DFT results

Formula	Space group	System	Method	Remark	Result
clean Au(111) single-crystal surface	-	ordered monolayer of the amine C12H27N (R-NH2 → RNH2*, R = dodecyl), 4.58 molecules per nm², 1 per cell	rev-vdW-DF2	without the herringbone reconstruction	number of gauche bonds in the tails 0 per cell; mean number of bonds to the surface 1 per molecule; bond length from the molecule's N to the surface's Au 2.51 Å
hydroxyl-terminated bixbyite In2O3(111) with 3.4 bridging OH groups per square nanometer	-	Mo atom (in F5Mo; bonded to 5 F, and to O of the surface) of reacted MoF6 (split into F5MoO (with O from the slab, on In) and F (on In)), coverage 0.56 per nm²	r2SCAN ΔSCF on r2SCAN+rVV10 geometries	not checked against measurements; other products may be lower; less sure, as electrons probably drifted into a level that the hole pulls down; less sure for a transition metal in a compound	core-level Mo 3d5/2 binding-energy shift (relative to Mo bonded to 6 F in gaseous MoF6) -5.81 eV; final-state (screening) part of the Mo 3d5/2 shift (relative to Mo bonded to 6 F in gaseous MoF6) -2.93 eV
bilayer of WSSe (S-W-Se from the bottom) on WSSe (Se-W-S from the bottom) sliding from AbA BcB to AbA CaC stacking	-	at +2% biaxial strain, sites lettered from the bottom, anions in capitals	optB86b-vdW	not checked against measurements; sensitive to the choice of valence shells	energy of a shear domain wall (Frenkel-Kontorova model) 0.937 eV/nm; energy of a tensile domain wall (Frenkel-Kontorova model) 1.480 eV/nm; width of a tensile domain wall (Frenkel-Kontorova model) 6.08 nm
hydroxylated m-ZrO2(-111) (4.5 μ-OH per nm²)	-	band of the bend of OH bonded to Hf and two Zr (the higher in wavenumber of 2 such; one mode per cell) at the reacting site after the step O-HfCl3* + H2O → O-HfCl2(OH)* + HCl (earlier: HfCl4 binds at O-H and loses Cl as HCl), 1.3 nm² cell	PBEsol	not checked against measurements; the product may have lower forms; rough, from few k-points	infrared intensity (per cell, summed over both in-plane directions) 200 km/mol
reactant complex of the gas-phase protolysis Ni(tmeda)Cl2 + (CH3)2NNH2 → Ni(CH3N(CH3)NH)(tmeda)Cl + HCl	-	triplet; tmeda: tetramethylethylenediamine	PBE0-D3(BJ)//ωB97X-D3(BJ)	not checked against measurements	enthalpy at 298 K relative to the separated reactants -71.2 kJ/mol
gas-phase protolysis TaH3Cp2 + HCl → TaH3CpCl + CpH	-	-	ωB97M-V//ωB97X-D3(BJ)	this method missed its lab check on transition metals' reaction enthalpies	reaction enthalpy at 298 K 67.8 kJ/mol; Gibbs energy of reaction at 100 °C and 1 bar 46.4 kJ/mol; Gibbs energy of reaction at 200 °C and 1 bar 40.8 kJ/mol; Gibbs energy of reaction at 300 °C and 1 bar 35.4 kJ/mol; Gibbs energy of reaction at 400 °C and 1 bar 30.1 kJ/mol
Si0.5Ge0.5(100)-(2×1), with one H on each dimer atom	-	etch step (*Si)Ge(OH)3 + H2O(g) + H2O(g) → *SiH + Ge(OH)4(g) + H2O(g) (H2O breaking the last Ge-Si back bond, with a second H2O as the proton's relay; once the site has reacted with 2 H2O), at the Ge that starts bonded to O at 1.78, O at 1.79, O at 1.80 and Si at 2.40 Å, whose 2.40 Å bond breaks, 1.22 nm² cell	HSE06-D3(BJ)//r2SCAN+rVV10	not checked against measurements; may include the relief of strain in an etched pit; one random arrangement of the alloy	reaction energy (from the separated reactants to the separated products) 0.18 eV; reaction energy (from the separated reactants to the adsorbed products, before desorption) -0.79 eV; desorption energy of both gaseous products 0.97 eV
(000-1) face of 4H-SiC with one hydrogen atom bonded to every surface carbon atom	-	etch step (*Si)3CH + CF3(g) → (*Si)3C• + CHF3(g) (CF3• taking H), 0.98 nm² cell	r2SCAN+rVV10	on the hexagonally stacked one of this polytype's two terraces	computed gap of the thin slab with its surface states (before the step) 2.93 eV; computed gap of the thin slab with its surface states (at the transition state) 1.03 eV; computed gap of the thin slab with its surface states (after the step, with any gaseous product gone) 1.20 eV
CH2CHCH2(ads) → CH2CHCH(ads) + H(ads) on Si-terminated RhSi(011), MnP structure with axes b < a < c, at an Cl precoverage of 6.3 nm⁻²	-	1.58 nm² cell	rev-vdW-DF2	the barrier may be too low, as DFT didn't follow the whole path	C-H distance in the transition state (breaking bond) 1.71 Å; magnitude of the transition state's imaginary frequency (rigid slab) 432 cm-1; net Bader charge on the adsorbate in the transition state -0.58 e; zero-point correction to the forward barrier -0.21 eV
bare tetragonal SrTiO3(001), TiO2-ended	-	ordered monolayer of the alcohol C18H38O (R-OH → RO* + H*, R = octadecyl, H* on a surface anion)	r2SCAN+rVV10 on rev-vdW-DF2 geometries	this kind of calculation missed its lab check; at one density or more, protons moved, so the layer isn't quite the equation's product	packing density with the lowest energy per molecule (out of 3.3 and 4.95) 3.30 molecules/nm²
monoclinic BiSbTe3	No. 10	vanadium-for-Sb substitution, an ordered alloy	DD-RSH-CAM	a further charge may be stable; this method missed its lab check	highest stable charge 0.00 e; lowest stable charge -1 e
H_i in a-HfO2/a-SiO2 between TiN(001) electrodes (+1.7 O/nm²)	-	8.5 Å from the electrode's outer plane at interface 1 (with the amorphous HfO2) and 3.7 Å from the boundary between the oxides, in the amorphous HfO2, 8.6×10¹³ per cm²	LAK	one site in one model	number of Bader electrons that the electrode gains from the defect -0.42; Bader charge of the H atom -0.60 e
added helium atom in amorphous TaN	-	in one cell, at the highest saddle of the easiest endless path, with nearby atoms Ta 1.91, N 2.08, Ta 2.27 Å away	r2SCAN	a learned potential made the glass; no mode is imaginary here, as the unstable one also moves the host	vibrational frequency of He in the fixed host (lowest of three modes) 268 cm⁻¹; vibrational frequency of He in the fixed host (middle of three modes) 569 cm⁻¹; vibrational frequency of He in the fixed host (highest of three modes) 783 cm⁻¹
reaction of W(NH2)Cl5 with NH3 to form W(NH2)2Cl4 and HCl in the gas phase	-	-	ωB97X-D3(BJ)	-	reaction entropy at 298 K and 1 bar -16.2 J/(mol K); zero-point contribution to the reaction enthalpy -4.8 kJ/mol
the reaction Ru(EtCp)2* + O* → Ru(EtCp)* + cyclo[C(CH2CH3)(O)CHCHCHCH]* on Ru(10-15) precovered with 5.9 O per nm²	-	1.69 nm² cell	harmonic transition-state theory on optB88-vdW//rev-vdW-DF2	the same calculation in rev-vdW-DF2 missed its lab check on clean surfaces' barriers; the layer rearranges into a higher form than its reference, and a lower one may exist; an adsorbate's ring lies on the surface, and has nearly left its metal; an adsorbed state may be short-lived; the search may have missed a lower arrangement of the layer; only an estimate, as no saddle converged; may be too fast, as any rise to the separated fragments isn't counted	log10 of the forward rate constant in s⁻¹ (200 °C, per site at unit coverages) -7.9; log10 of the forward rate constant in s⁻¹ (300 °C, per site at unit coverages) -4.0; log10 of the forward rate constant in s⁻¹ (400 °C, per site at unit coverages) -1.3
CH2CCH(CH2)O* dissociation to CH2CH(O)CCH* + H* at the (100) surface of rhodium	-	-	rev-vdW-DF2	-	C-H distance in the transition state (breaking bond) 1.54 Å; magnitude of the transition state's imaginary frequency (rigid slab) 780 cm-1; net Bader charge on the adsorbate in the transition state -0.82 e; zero-point correction to the forward barrier -0.13 eV
monoclinic HfO2	P21/c	La on Hf's site next to Sn on Hf's site, charge 0, spin 1/2, about C1 symmetry, nucleus: Hf with 7 O at 2.03 to 2.21 Å, 2.18 Å from the atom with the most spin	DD-PBE0 on HSE06 geometries	the isotropic part lacks core polarization	isotropic ¹⁷⁷Hf hyperfine coupling a -10.0 MHz; axial ¹⁷⁷Hf hyperfine coupling b (A∥ = a + 2b) -0.53 MHz
Al2O3/cation-terminated In0.5Ga0.5As(001)	-	Ga atom (bonded to 2 O at 1.85 to 1.88 Å and 2 As at 2.43 to 2.44 Å; 1.9 Å from the defect's centre; 1.0 Å into the In0.5Ga0.5As from the interface) at an O vacancy (charge 0; at the interface) in a stack	HSE06 ΔSCF	atoms' shifts narrowly missed their lab check; one small model of the interface; the alloy is an ordered stand-in; includes a wider rearrangement of the stack; its carriers may lie in a trap of the stack's own; atoms move off their sites	core-level Ga 2p binding-energy shift (relative to the mean line inside the In0.5Ga0.5As without the defect) -0.63 eV
the reaction Hf(N(CH3)2)2(NH2)(Cp)* → Hf(HN(CH3)2)(N(CH3)2)Cp(NH)* on Hf/N-terminated HfN(100)	-	-	optB88-vdW//rev-vdW-DF2	the same calculation in rev-vdW-DF2 missed its lab check; a much lower path may exist	activation barrier from the adsorbed reactant 1.87 eV
reconstructed NH2- and NH-terminated amorphous Si3N4 surface with 1.7 HF/nm² added	-	recoil ejection of Si(NH2)2 from the surface, kick along the outward normal to the group Si(NH2)2 as a whole, which has 2 Si-N bonds to the surface and whose Si lies 1.98 Å below the highest atom, 1.16 nm² cell at 0 K, one trajectory after a recoil of 13.83 eV	r2SCAN molecular dynamics	a learned potential made the glass	largest displacement in the slab (as the Si(NH2)2 comes clear) 1.18 Å
hydroxylated wurtzite ZnO(0001) with 5.6×10¹⁴ cm⁻² bridging OH groups	-	reaction O-H* + O-InMe2* → (O)2InMe* + CH4 (later ligand exchange; following O-H* + InMe3 → O-InMe2* + CH4; the grafted In is bonded to one O and one OH of the surface), 1.08 nm² cell	rev-vdW-DF2//r2SCAN+rVV10	not checked against measurements; may be largely strain; the polar slab has an unscreened field	reaction energy (to the separated products) 0.37 eV; reaction energy (to the adsorbed products, before desorption) 0.20 eV; desorption energy of the gaseous product 0.17 eV
B substituting for Si at the Σ3 (112)[1-10] symmetric tilt grain boundary in diamond-cubic Si	-	most stable site, charge -1, one solute atom per 1.45 nm²	r2SCAN	no finite-size charge correction	shortest B-Si distance from the solute 2.02 Å; Bader charge of the B solute -1.86 e; Voronoi volume of the B solute 13.9 Å³
In_As near the HfO2/InAs(001) interface with In termination of the InAs	-	1.1 Å into the InAs from interface 2, the lower cation-terminated (001) face of InAs against HfO2, at a site bonded to 4 In	HSE06	one site in one model; one charge is only metastable; this method missed its lab check	transition level above valence band of InAs (0/-1) 0.65 eV; transition level below conduction band of InAs (0/-1) -0.41 eV; transition level above valence band of amorphous HfO2 (0/-1) 2.80 eV; transition level below conduction band of amorphous HfO2 (0/-1) 2.75 eV; transition level above valence band of InAs (-1/-2) 0.75 eV; transition level below conduction band of InAs (-1/-2) -0.50 eV
Zr_i in amorphous Ru80P20	-	relaxed from the largest voids, mean over sites	RPBE on r2SCAN geometries	not checked against measurements; a learned potential made the glass; other atoms move most in some hops	solution energy at the easiest hop's saddle (against bulk Zr) 1.09 eV
MgO	-	N–N defect pair (NO–NO), charge +1, spin 1/2, about D2h symmetry, nucleus: N with 1 N at 1.47 Å and 4 Mg at 1.97 to 2.25 Å, part of the defect and with the most spin, mean of 2 alike	HSE06	this charge is never the stable one	principal ¹⁴N hyperfine value (smallest in size) -8.84 MHz; principal ¹⁴N hyperfine value (middle in size) -9.44 MHz; principal ¹⁴N hyperfine value (largest in size) 57.8 MHz; core-polarization part of the isotropic ¹⁴N hyperfine coupling -21.8 MHz
In-Ga-Zn oxide (amorphous, 3:1:1 metal atomic ratio)	-	O atom (bonded to 2 In and 1 Ga; 2.66 Å from the defect) at an O vacancy (charge 0; the missing O was bonded to 2 In, 1 Ga and 1 Zn; nearest metals Ga at 1.4 Å, In at 2.0 Å, In at 2.2 Å, Zn at 2.6 Å and Ga at 3.2 Å)	r2SCAN	not checked against measurements; a learned potential made the glass; it may ionize in a larger cell; with the core hole its sign may differ	initial-state O 1s binding-energy shift (relative to its element's mean in the defect-free film) 0.07 eV; initial-state O 1s binding-energy shift (relative to the same atom without the defect) 0.15 eV
amorphous Ga-Zn oxide (Ga:Zn = 2:1)	-	O atom (bonded to 2 Ga and 1 Zn; 3.11 Å from the defect) at an O vacancy (charge +2; the missing O was bonded to 3 Ga; nearest metals Ga at 2.7 Å, Ga at 2.7 Å, Ga at 3.3 Å, Zn at 3.3 Å and Ga at 3.3 Å)	HSE06 on r2SCAN geometries	such values missed their lab check; a learned potential made the glass	quadrupole coupling C_Q of ¹⁷O 5.67 MHz
transfer of one hydrogen atom from SiH2Cl2* to the surface, leaving SiHCl2*, on Cl-modified CoSi(100) (Co/Si-terminated, 8.5 preadsorbed Cl/nm²)	-	1.17 nm² cell	harmonic transition-state theory on rev-vdW-DF2	this method missed its lab check on clean surfaces' barriers; the surface itself rearranges; it may split as it lands; getting through the layer probably has a higher barrier	log10 of the forward rate constant in s⁻¹ (200 °C) 2.7; log10 of the forward rate constant in s⁻¹ (300 °C) 4.2; log10 of the forward rate constant in s⁻¹ (400 °C) 5.3
amorphous SiO2 with a monoclinic HfO2(001) overlayer	-	O vacancy (charge 0; 1.9 Å into the amorphous SiO2 from the interface; nearest its centre are Si at 1.4 Å, Si at 1.4 Å and O at 2.4 Å) in a stack	PBEsol on HSE06 geometries	atoms' shifts narrowly missed their lab check; one small model of the interface	initial-state Si 2p binding-energy shift caused by the defect (one atom 3.7 Å from the defect's centre) 0.03 eV; initial-state Si 2p binding-energy shift caused by the defect (one atom 3.8 Å from the defect's centre) 0.12 eV; initial-state Si 2p binding-energy shift caused by the defect (one atom 3.9 Å from the defect's centre) 0.12 eV; initial-state O 1s binding-energy shift caused by the defect (one atom 4.1 Å from the defect's centre) 0.02 eV
AlN	-	Pd-for-Al substitution (PdAl), net spin 2 μB at charge +1 and 3 μB at charge 0	HISS	-	mass-weighted displacement ΔQ between the charge states (+1/0) 1.73 amu^½ Å; largest displacement of an atom between the charge states (+1/0) 0.21 Å
cubic ZnS (F-43m) with Br on 6.25% of the S sites (1.6×10²¹ cm⁻³)	-	periodic array of neutral dopants, at the undoped r2SCAN lattice, no spin-orbit coupling	HSE06 on r2SCAN geometries	not checked against measurements; the Fermi level is uncertain; the sampled k-points may miss some valleys	Fermi level above the conduction band edge 1.251 eV
Ge	-	B–S defect pair (BGe–SGe), net spin 0 μB at charge +1 and 1 μB at charge 0	DD-r2SCAN	-	mass-weighted displacement ΔQ between the charge states (+1/0) 3.47 amu^½ Å; largest displacement of an atom between the charge states (+1/0) 0.26 Å